Simulation summary

According to DFT (PBEsol), Sr5Ca3Ni2S12 in R32 has an alloy formation enthalpy from the R-3c parent compounds Ca4NiS6 and Sr4NiS6 of 19.46 meV per atom.